First-principles data

Q: What does rev-vdW-DF2 with HSE06 band edges give for a tin substitutional on tungsten in WO3 in P2_1/c (with the pure elements as reservoirs) (remark: not checked against measurements)?
A: The formation energy with Fermi level in mid gap is 5.67 eV and the most stable charge with Fermi level in mid gap is -2 e.

Q: What does harmonic transition-state theory on RPBE//rev-vdW-DF2 give for the reaction SiI3OH* → SiI2OH* + I* on Si-terminated hexagonal MoSi2(10-11)?
A: The log10 of the reaction probability per collision from the gas (300 °C) is -15.7.